Relaxed structures from a DFT study of these cases:
- rutile TiO2 with 1 Lu for Ti and 1 Ta for Ti in 16 formula units; lowest arrangement found, stress-free
- anatase TiO2 with 1 Lu for Ti and 1 Ta for Ti in 16 formula units; lowest arrangement found, stress-free
- α-PbO2-type TiO2 with 1 Lu for Ti and 1 Ta for Ti in 16 formula units; lowest arrangement found, stress-free

They can include metastable forms, forms that only their symmetry keeps from distorting, and reference structures, such as a clean host or a free molecule. Many lattices were held, and may come from another functional. Learned potentials proposed many of the starting structures, and made any amorphous part.

A crystal, started in the rutile structure (LuTaTi14O32), loosely relaxed in PBEsol with the lattice free:
{"group": "Fmm2", "cell": {"a": 13.055, "b": 13.106, "c": 11.935}, "sites": [["Lu", "4a", 0, 0, 0.0008], ["O", "8c", 0, 0.1493, 0.4985], ["O", "8c", 0, 0.1527, 0.2476], ["O", "8c", 0, 0.153, 0.748], ["O", "8c", 0, 0.1624, 0.9984], ["O", "8d", 0.0984, 0, 0.3757], ["O", "8d", 0.0991, 0, 0.6182], ["O", "8d", 0.1015, 0, 0.1396], ["O", "8d", 0.1031, 0, 0.8607], ["O", "16e", 0.1523, 0.2477, 0.3736], ["O", "16e", 0.1524, 0.2487, 0.6232], ["O", "16e", 0.2458, 0.0976, 0.9987], ["O", "16e", 0.2493, 0.0989, 0.7487], ["Ta", "4a", 0, 0, 0.7432], ["Ti", "4a", 0, 0, 0.2519], ["Ti", "4a", 0, 0, 0.4941], ["Ti", "8b", 0.25, 0.25, 0.0069], ["Ti", "8b", 0.25, 0.25, 0.2569], ["Ti", "8c", 0, 0.2436, 0.3797], ["Ti", "8c", 0, 0.2484, 0.1276], ["Ti", "8d", 0.2463, 0, 0.1352], ["Ti", "8d", 0.2497, 0, 0.3838]]}

A crystal, started in the rutile structure (LuTaTi14O32), loosely relaxed in PBEsol with the lattice free:
{"group": "Cm", "cell": {"a": 11.919, "b": 13.001, "c": 8.88, "beta": 132.13}, "sites": [["Lu", "2a", 0.0011, 0, 0.5008], ["O", "2a", 0.098, 0, 0.2009], ["O", "2a", 0.0988, 0.5, 0.1962], ["O", "2a", 0.1511, 0.5, 0.8033], ["O", "2a", 0.1646, 0, 0.8249], ["O", "2a", 0.3393, 0.5, 0.1779], ["O", "2a", 0.3539, 0, 0.2041], ["O", "2a", 0.4052, 0.5, 0.8092], ["O", "2a", 0.4059, 0, 0.8116], ["O", "4b", 0.0991, 0.2465, 0.6979], ["O", "4b", 0.1244, 0.4016, 0.5035], ["O", "4b", 0.1252, 0.3479, 0.999], ["O", "4b", 0.1288, 0.1535, 0.006], ["O", "4b", 0.1442, 0.1023, 0.5061], ["O", "4b", 0.1533, 0.2501, 0.3062], ["O", "4b", 0.3515, 0.2496, 0.701], ["O", "4b", 0.3617, 0.3981, 0.5041], ["O", "4b", 0.3738, 0.3475, 0.9969], ["O", "4b", 0.377, 0.1528, 0.0047], ["O", "4b", 0.3794, 0.0983, 0.5023], ["O", "4b", 0.4052, 0.2554, 0.3094], ["Ta", "2a", 0.1293, 0, 0.0131], ["Ti", "2a", 0.0022, 0.5, 0.5036], ["Ti", "2a", 0.1257, 0.5, 0.0043], ["Ti", "2a", 0.2447, 0.5, 0.4992], ["Ti", "2a", 0.2589, 0, 0.5079], ["Ti", "2a", 0.3635, 0.5, 0.9899], ["Ti", "2a", 0.3795, 0, 0.0025], ["Ti", "4b", 0.1195, 0.2474, 0.4873], ["Ti", "4b", 0.2421, 0.2531, 0.9811], ["Ti", "4b", 0.3679, 0.2527, 0.4883], ["Ti", "4b", 0.4904, 0.2468, 0.9823]]}

A crystal, started in the rutile structure (LuTaTi14O32), relaxed in PBEsol with the lattice free:
{"group": "Cm", "cell": {"a": 11.914, "b": 13.122, "c": 8.832, "beta": 132.38}, "sites": [["Lu", "2a", 0.3723, 0.5, 0.9915], ["O", "2a", 0.0989, 0.5, 0.1982], ["O", "2a", 0.115, 0, 0.1996], ["O", "2a", 0.1309, 0.5, 0.7927], ["O", "2a", 0.1566, 0, 0.8024], ["O", "2a", 0.3403, 0.5, 0.2033], ["O", "2a", 0.352, 0, 0.1963], ["O", "2a", 0.402, 0, 0.8038], ["O", "2a", 0.4138, 0.5, 0.7911], ["O", "4b", 0.0986, 0.2485, 0.6936], ["O", "4b", 0.1212, 0.0985, 0.4918], ["O", "4b", 0.1263, 0.1525, 0.9991], ["O", "4b", 0.1287, 0.3474, 0.0008], ["O", "4b", 0.1309, 0.4034, 0.5089], ["O", "4b", 0.154, 0.2522, 0.3054], ["O", "4b", 0.3486, 0.2482, 0.6936], ["O", "4b", 0.3759, 0.3377, 0.9989], ["O", "4b", 0.376, 0.0992, 0.498], ["O", "4b", 0.376, 0.4016, 0.4985], ["O", "4b", 0.3774, 0.149, 0.9997], ["O", "4b", 0.4049, 0.2478, 0.3053], ["Ta", "2a", 0.2492, 0, 0.4984], ["Ti", "2a", 0.0064, 0.5, 0.5092], ["Ti", "2a", 0.1254, 0.5, 0.0073], ["Ti", "2a", 0.1295, 0, 0.9944], ["Ti", "2a", 0.2508, 0.5, 0.5041], ["Ti", "2a", 0.3765, 0, 0.0064], ["Ti", "2a", 0.4897, 0.5, 0.4935], ["Ti", "4b", 0.118, 0.2512, 0.4994], ["Ti", "4b", 0.2443, 0.2483, 0.9994], ["Ti", "4b", 0.3684, 0.2517, 0.4992], ["Ti", "4b", 0.4945, 0.2464, 0.9995]]}

A crystal, started in the rutile structure (LuTaTi14O32), relaxed in r2SCAN+rVV10 with the lattice free:
{"group": "Cm", "cell": {"a": 11.944, "b": 13.095, "c": 8.833, "beta": 132.51}, "sites": [["Lu", "2a", 0.3715, 0.5, 0.9913], ["O", "2a", 0.098, 0.5, 0.198], ["O", "2a", 0.1141, 0, 0.1998], ["O", "2a", 0.1303, 0.5, 0.7923], ["O", "2a", 0.1553, 0, 0.8022], ["O", "2a", 0.3399, 0.5, 0.2036], ["O", "2a", 0.3513, 0, 0.1969], ["O", "2a", 0.401, 0, 0.8039], ["O", "2a", 0.4127, 0.5, 0.7911], ["O", "4b", 0.0976, 0.2482, 0.6934], ["O", "4b", 0.1207, 0.0982, 0.4917], ["O", "4b", 0.125, 0.1526, 0.9993], ["O", "4b", 0.1277, 0.3474, 0.0007], ["O", "4b", 0.1304, 0.4033, 0.5091], ["O", "4b", 0.1533, 0.2522, 0.3058], ["O", "4b", 0.3476, 0.2481, 0.6933], ["O", "4b", 0.3752, 0.4016, 0.4982], ["O", "4b", 0.3753, 0.0994, 0.4983], ["O", "4b", 0.3753, 0.3375, 0.9989], ["O", "4b", 0.3763, 0.1491, 0.9997], ["O", "4b", 0.4043, 0.2478, 0.3057], ["Ta", "2a", 0.2498, 0, 0.498], ["Ti", "2a", 0.0065, 0.5, 0.5074], ["Ti", "2a", 0.1251, 0.5, 0.0063], ["Ti", "2a", 0.1287, 0, 0.994], ["Ti", "2a", 0.2522, 0.5, 0.5038], ["Ti", "2a", 0.377, 0, 0.0068], ["Ti", "2a", 0.4914, 0.5, 0.494], ["Ti", "4b", 0.1209, 0.2514, 0.4993], ["Ti", "4b", 0.2472, 0.2478, 0.9996], ["Ti", "4b", 0.3716, 0.2518, 0.4997], ["Ti", "4b", 0.4974, 0.2469, 0.9998]]}

A crystal, started in the rutile structure (LuTaTi14O32), relaxed in LDA with the lattice free:
{"group": "Cm", "cell": {"a": 11.818, "b": 12.999, "c": 8.755, "beta": 132.41}, "sites": [["Lu", "2a", 0.3689, 0.5, 0.9873], ["O", "2a", 0.0974, 0.5, 0.1988], ["O", "2a", 0.1122, 0, 0.1985], ["O", "2a", 0.1278, 0.5, 0.7915], ["O", "2a", 0.1546, 0, 0.8016], ["O", "2a", 0.3397, 0.5, 0.203], ["O", "2a", 0.351, 0, 0.1978], ["O", "2a", 0.4002, 0, 0.8043], ["O", "2a", 0.4128, 0.5, 0.79], ["O", "4b", 0.0972, 0.2482, 0.6941], ["O", "4b", 0.12, 0.0985, 0.4925], ["O", "4b", 0.1242, 0.1525, 0.9999], ["O", "4b", 0.1273, 0.3474, 0.0016], ["O", "4b", 0.1304, 0.4031, 0.51], ["O", "4b", 0.1526, 0.2521, 0.3061], ["O", "4b", 0.3473, 0.2481, 0.6938], ["O", "4b", 0.3743, 0.4015, 0.4973], ["O", "4b", 0.3749, 0.3377, 0.9991], ["O", "4b", 0.3749, 0.0998, 0.4976], ["O", "4b", 0.3757, 0.1491, 0], ["O", "4b", 0.404, 0.2477, 0.3059], ["Ta", "2a", 0.2493, 0, 0.4973], ["Ti", "2a", 0.0056, 0.5, 0.5051], ["Ti", "2a", 0.1246, 0.5, 0.0061], ["Ti", "2a", 0.1284, 0, 0.994], ["Ti", "2a", 0.2515, 0.5, 0.5022], ["Ti", "2a", 0.3764, 0, 0.0057], ["Ti", "2a", 0.4915, 0.5, 0.4936], ["Ti", "4b", 0.0003, 0.2526, 0.0004], ["Ti", "4b", 0.1243, 0.2514, 0.5003], ["Ti", "4b", 0.2502, 0.2474, 0.0004], ["Ti", "4b", 0.3746, 0.252, 0.4999]]}

A crystal, started in the columbite structure (LuTaTi14O32), loosely relaxed in PBEsol with the lattice free:
{"group": "C2", "cell": {"a": 9.18, "b": 11.058, "c": 9.841, "beta": 90.52}, "sites": [["Lu", "2b", 0, 0.5929, 0.5], ["O", "4c", 0.1118, 0.4405, 0.9199], ["O", "4c", 0.1122, 0.0586, 0.1646], ["O", "4c", 0.1135, 0.9403, 0.9143], ["O", "4c", 0.1135, 0.0569, 0.6679], ["O", "4c", 0.1138, 0.9416, 0.4157], ["O", "4c", 0.1153, 0.5616, 0.1642], ["O", "4c", 0.1183, 0.4361, 0.4103], ["O", "4c", 0.1213, 0.5536, 0.6821], ["O", "4c", 0.1272, 0.3103, 0.6656], ["O", "4c", 0.1298, 0.805, 0.6608], ["O", "4c", 0.1334, 0.1931, 0.9187], ["O", "4c", 0.1349, 0.6911, 0.9167], ["O", "4c", 0.1381, 0.1899, 0.4136], ["O", "4c", 0.1386, 0.3104, 0.1646], ["O", "4c", 0.1387, 0.8108, 0.1628], ["O", "4c", 0.1539, 0.7009, 0.4036], ["Ta", "2b", 0, 0.0868, 0.5], ["Ti", "2a", 0, 0.0888, 0], ["Ti", "2a", 0, 0.5881, 0], ["Ti", "4c", 0.0015, 0.9075, 0.7547], ["Ti", "4c", 0.0018, 0.4119, 0.2493], ["Ti", "4c", 0.2453, 0.3394, 0.0014], ["Ti", "4c", 0.2474, 0.6607, 0.7566], ["Ti", "4c", 0.2492, 0.3367, 0.5033], ["Ti", "4c", 0.2499, 0.1652, 0.7551]]}

A crystal, started in the columbite structure (LuTaTi14O32), loosely relaxed in PBEsol with the lattice free:
{"group": "C2", "cell": {"a": 9.177, "b": 11.056, "c": 9.844, "beta": 90.54}, "sites": [["Lu", "2a", 0, 0.0994, 0], ["O", "4c", 0.1113, 0.5631, 0.1666], ["O", "4c", 0.1116, 0.9469, 0.4199], ["O", "4c", 0.112, 0.5646, 0.6648], ["O", "4c", 0.1139, 0.4461, 0.4135], ["O", "4c", 0.1142, 0.4471, 0.9154], ["O", "4c", 0.1176, 0.942, 0.9115], ["O", "4c", 0.118, 0.0669, 0.6654], ["O", "4c", 0.1213, 0.0594, 0.1825], ["O", "4c", 0.1285, 0.8151, 0.1678], ["O", "4c", 0.1313, 0.3105, 0.1594], ["O", "4c", 0.1336, 0.6986, 0.419], ["O", "4c", 0.1353, 0.6935, 0.916], ["O", "4c", 0.1371, 0.3175, 0.6611], ["O", "4c", 0.1375, 0.1989, 0.4142], ["O", "4c", 0.1376, 0.8163, 0.6653], ["O", "4c", 0.1534, 0.2071, 0.9029], ["Ta", "2b", 0, 0.0949, 0.5], ["Ti", "2a", 0, 0.5914, 0], ["Ti", "2b", 0, 0.5941, 0.5], ["Ti", "4c", 0.0005, 0.4145, 0.7491], ["Ti", "4c", 0.0038, 0.9168, 0.7531], ["Ti", "4c", 0.2399, 0.6709, 0.2502], ["Ti", "4c", 0.2447, 0.6664, 0.7534], ["Ti", "4c", 0.2478, 0.3423, 0.9963], ["Ti", "4c", 0.2482, 0.8452, 0.5019]]}

A crystal, started in the columbite structure (1 Lu, 32 O, 1 Ta and 14 Ti atoms), loosely relaxed in PBEsol with the lattice free:
48
Lattice="4.597 5.5392 0.0129 4.5813 -5.5261 0.0192 -0.0345 0.0057 -9.832" pbc="T T T"
O 3.284 -3.445 -9.444
O 3.5 -0.662 -9.435
O 8.11 -0.636 -9.418
O 3.286 2.108 -9.43
Ti 2.207 -1.768 -8.677
Ti 4.587 -4.513 -8.617
Ti 6.869 -1.766 -8.567
Ti 4.505 0.951 -8.631
O 5.685 -0.579 -7.887
O 1.002 -0.636 -7.791
O 5.721 2.109 -7.781
O 5.761 -3.365 -7.7
O 3.154 -2.203 -7.11
O 8.119 0.646 -6.955
O 3.485 0.714 -7.02
O 3.331 3.458 -6.967
Ta 6.832 1.821 -6.158
Lu 4.544 -1.021 -6.115
Ti 2.284 1.807 -6.094
Ti 4.579 4.567 -6.14
O 1.035 0.647 -5.314
O 5.83 3.446 -5.294
O 5.979 -2.212 -5.183
O 5.625 0.684 -5.219
O 3.378 -3.361 -4.565
O 8.132 -0.626 -4.498
O 3.396 2.095 -4.48
O 3.436 -0.592 -4.331
Ti 4.617 -4.555 -3.652
Ti 6.918 -1.786 -3.658
Ti 2.285 -1.774 -3.604
Ti 4.55 0.977 -3.584
O 5.835 -3.446 -2.808
O 5.631 -0.681 -2.825
O 1.01 -0.639 -2.846
O 5.852 2.1 -2.83
O 8.13 0.657 -2.054
O 3.336 -2.117 -2.033
O 3.54 0.661 -1.986
O 3.358 3.4 -2.027
Ti 4.616 -1.002 -1.217
Ti 2.295 1.803 -1.206
Ti 6.868 1.771 -1.21
Ti 4.553 4.56 -1.214
O 5.836 -2.114 -0.374
O 1.049 0.655 -0.379
O 5.62 0.652 -0.425
O 5.815 3.406 -0.423

A crystal, started in the columbite structure (1 Lu, 32 O, 1 Ta and 14 Ti atoms), loosely relaxed in PBEsol with the lattice free:
48
Lattice="4.5858 5.5269 0.0237 4.5915 -5.5316 0.0142 -0.0409 -0.0086 -9.8392" pbc="T T T"
O 3.091 -3.348 -9.543
O 8.031 -0.74 -9.472
O 3.472 -0.675 -9.431
O 3.268 2.047 -9.433
Ti 2.175 -1.819 -8.731
Lu 4.562 -4.526 -8.644
Ti 4.472 0.91 -8.623
Ti 6.839 -1.83 -8.517
O 5.747 2.062 -7.764
O 1.028 -0.735 -7.734
O 5.587 -0.677 -7.749
O 5.943 -3.336 -7.638
O 3.318 -2.186 -7.03
O 3.509 0.607 -6.96
O 3.358 3.416 -6.942
O 8.034 0.556 -6.832
Ti 4.526 -1.03 -6.146
Ti 2.286 1.773 -6.118
Ta 6.803 1.793 -6.117
Ti 4.561 4.543 -6.114
O 5.796 -2.102 -5.28
O 5.559 0.61 -5.279
O 1.008 0.659 -5.309
O 5.814 3.407 -5.282
O 3.311 -3.43 -4.506
O 3.49 -0.682 -4.529
O 8.089 -0.677 -4.467
O 3.313 2.107 -4.478
Ti 4.586 -4.577 -3.665
Ti 6.845 -1.796 -3.684
Ti 2.266 -1.78 -3.632
Ti 4.505 0.955 -3.628
O 0.983 -0.668 -2.917
O 5.775 2.105 -2.872
O 5.793 -3.437 -2.848
O 5.587 -0.683 -2.82
O 3.293 -2.104 -2.067
O 3.51 0.627 -2.059
O 3.272 3.41 -2.069
O 8.083 0.651 -2.041
Ti 4.595 -1.031 -1.206
Ti 2.261 1.777 -1.239
Ti 6.8 1.762 -1.233
Ti 4.489 4.542 -1.247
O 1.106 0.558 -0.579
O 5.576 0.597 -0.397
O 5.725 3.408 -0.422
O 5.757 -2.199 -0.316

A crystal, started in the columbite structure (1 Lu, 32 O, 1 Ta and 14 Ti atoms), loosely relaxed in PBEsol with the lattice free:
48
Lattice="4.5956 5.5354 0.0223 4.5813 -5.5235 0.0302 -0.0566 0.0072 -9.8376" pbc="T T T"
O 3.263 -3.434 -9.439
O 3.454 -0.667 -9.423
O 8.084 -0.62 -9.418
O 3.25 2.12 -9.435
Ti 4.519 -4.526 -8.562
Ti 2.145 -1.777 -8.624
Ti 6.868 -1.752 -8.582
Ti 4.516 1 -8.613
O 5.661 -0.558 -7.942
O 0.958 -0.613 -7.782
O 5.705 2.128 -7.773
O 5.712 -3.335 -7.683
O 3.108 -2.206 -7.088
O 3.461 0.724 -7.02
O 3.289 3.473 -6.971
O 8.072 0.671 -6.932
Lu 4.56 -1.032 -6.188
Ti 6.848 1.853 -6.177
Ti 2.224 1.818 -6.149
Ti 4.539 4.568 -6.103
O 1.01 0.656 -5.324
O 5.64 0.694 -5.253
O 5.792 3.457 -5.267
O 5.942 -2.207 -5.162
O 3.338 -3.366 -4.562
O 8.11 -0.621 -4.461
O 3.362 2.119 -4.503
O 3.454 -0.594 -4.377
Ti 4.558 -4.505 -3.677
Ti 2.254 -1.782 -3.66
Ti 6.883 -1.791 -3.634
Ta 4.579 0.962 -3.625
O 1.018 -0.642 -2.855
O 5.822 -3.436 -2.798
O 5.611 -0.662 -2.814
O 5.857 2.133 -2.811
O 3.331 -2.1 -2.041
O 3.513 0.656 -1.985
O 8.12 0.674 -2.039
O 3.36 3.404 -2.039
Ti 2.237 1.813 -1.18
Ti 6.896 1.785 -1.152
Ti 4.572 4.559 -1.234
Ti 4.543 -1.009 -1.147
O 5.827 -2.113 -0.375
O 1.031 0.662 -0.369
O 5.605 0.673 -0.432
O 5.811 3.414 -0.406

A crystal, started in the columbite structure (1 Lu, 32 O, 1 Ta and 14 Ti atoms), relaxed in PBEsol with the lattice free:
48
Lattice="4.5894 5.5295 0.0252 4.5819 -5.5233 0.0276 -0.057 0.0021 -9.8425" pbc="T T T"
O 3.245 2.115 -9.482
O 3.256 -3.406 -9.439
O 8.047 -0.658 -9.416
O 3.505 -0.612 -9.442
Ti 4.518 -4.532 -8.618
Ti 2.27 -1.758 -8.614
Ti 6.775 -1.775 -8.614
Ta 4.532 1.028 -8.569
O 1.076 -0.57 -7.955
O 5.708 -3.407 -7.771
O 5.554 -0.6 -7.766
O 5.755 2.207 -7.68
O 3.153 3.312 -7.125
O 3.308 -2.054 -6.965
O 8.051 0.727 -6.999
O 3.471 0.657 -6.95
Ti 2.193 1.864 -6.162
Lu 4.557 4.512 -6.153
Ti 4.528 -0.965 -6.077
Ti 6.91 1.821 -6.018
O 5.812 -2.068 -5.294
O 1.047 0.714 -5.269
O 5.609 0.671 -5.299
O 5.972 3.333 -5.171
O 3.358 2.185 -4.569
O 3.392 -3.416 -4.479
O 3.537 -0.616 -4.486
O 8.034 -0.568 -4.337
Ti 2.288 -1.781 -3.653
Ti 4.574 1.037 -3.684
Ti 4.584 -4.569 -3.638
Ti 6.88 -1.765 -3.637
O 5.827 -3.407 -2.836
O 1.037 -0.659 -2.844
O 5.606 -0.626 -2.835
O 5.837 2.107 -2.805
O 3.537 0.677 -2.071
O 3.33 3.433 -2.052
O 3.345 -2.116 -2.018
O 8.13 0.677 -1.976
Ti 4.595 -0.964 -1.261
Ti 2.242 1.788 -1.281
Ti 6.918 1.826 -1.207
Ti 4.579 4.54 -1.19
O 1.024 0.673 -0.455
O 5.796 -2.104 -0.411
O 5.644 0.67 -0.357
O 5.825 3.429 -0.36

A crystal, started in the columbite structure (1 Lu, 32 O, 1 Ta and 14 Ti atoms), loosely relaxed in r2SCAN+rVV10 with the lattice free:
48
Lattice="4.5867 5.529 0.025 4.5799 -5.5234 0.0271 -0.0562 0.0018 -9.8533" pbc="T T T"
O 3.501 -0.607 -9.454
O 3.247 2.117 -9.495
O 3.259 -3.402 -9.449
O 8.042 -0.656 -9.428
Ti 4.514 -4.535 -8.626
Ti 2.27 -1.754 -8.624
Ti 6.769 -1.775 -8.624
Ta 4.529 1.032 -8.579
O 1.08 -0.569 -7.956
O 5.7 -3.403 -7.778
O 5.554 -0.596 -7.774
O 5.747 2.211 -7.686
O 3.154 3.306 -7.139
O 3.309 -2.06 -6.973
O 3.468 0.655 -6.963
O 8.042 0.72 -7.008
Ti 2.189 1.861 -6.168
Lu 4.554 4.498 -6.159
Ti 4.527 -0.963 -6.085
Ti 6.91 1.82 -6.028
O 5.808 -2.072 -5.301
O 1.053 0.708 -5.274
O 5.61 0.669 -5.303
O 5.966 3.328 -5.17
O 3.361 2.193 -4.579
O 3.397 -3.41 -4.487
O 3.534 -0.611 -4.494
O 8.027 -0.565 -4.347
Ti 2.289 -1.78 -3.657
Ti 4.572 1.039 -3.69
Ti 4.583 -4.57 -3.646
Ti 6.877 -1.761 -3.641
O 5.822 -3.403 -2.839
O 1.041 -0.655 -2.845
O 5.607 -0.622 -2.834
O 5.833 2.11 -2.805
O 3.531 0.673 -2.076
O 3.331 3.428 -2.057
O 3.347 -2.119 -2.022
O 8.122 0.672 -1.981
Ti 4.592 -0.964 -1.262
Ti 2.239 1.786 -1.284
Ti 6.915 1.822 -1.207
Ti 4.577 4.539 -1.192
O 1.027 0.669 -0.452
O 5.789 -2.108 -0.41
O 5.642 0.667 -0.354
O 5.818 3.423 -0.358

A crystal, started in the columbite structure (1 Lu, 32 O, 1 Ta and 14 Ti atoms), loosely relaxed in LDA with the lattice free:
48
Lattice="4.5557 5.4711 0.029 4.5485 -5.4652 0.0311 -0.0648 0.0019 -9.7706" pbc="T T T"
O 3.223 -3.368 -9.362
O 3.473 -0.601 -9.367
O 3.205 2.098 -9.42
O 7.979 -0.646 -9.341
Ti 4.479 -4.496 -8.552
Ti 6.709 -1.761 -8.55
Ti 2.251 -1.748 -8.546
Ta 4.486 1.031 -8.499
O 1.06 -0.559 -7.895
O 5.657 -3.364 -7.71
O 5.507 -0.59 -7.703
O 5.712 2.192 -7.605
O 3.135 3.26 -7.086
O 3.278 -2.04 -6.908
O 3.438 0.638 -6.892
O 7.987 0.709 -6.941
Ti 2.168 1.844 -6.117
Lu 4.517 4.449 -6.105
Ti 4.492 -0.949 -6.029
Ti 6.864 1.805 -5.966
O 5.77 -2.048 -5.254
O 5.563 0.66 -5.259
O 1.035 0.697 -5.23
O 5.924 3.296 -5.121
O 3.331 2.169 -4.542
O 3.368 -3.369 -4.439
O 3.51 -0.602 -4.446
O 7.972 -0.555 -4.301
Ti 4.541 1.025 -3.657
Ti 4.546 -4.533 -3.609
Ti 2.274 -1.766 -3.62
Ti 6.822 -1.755 -3.608
O 5.782 -3.365 -2.818
O 1.028 -0.648 -2.819
O 5.562 -0.612 -2.815
O 5.794 2.088 -2.776
O 3.511 0.668 -2.051
O 3.319 -2.093 -1.995
O 8.07 0.664 -1.951
O 3.301 3.394 -2.038
Ti 2.221 1.776 -1.276
Ti 4.558 -0.94 -1.247
Ti 6.865 1.812 -1.188
Ti 4.543 4.497 -1.177
O 1.013 0.661 -0.453
O 5.752 -2.084 -0.407
O 5.6 0.659 -0.349
O 5.779 3.385 -0.344
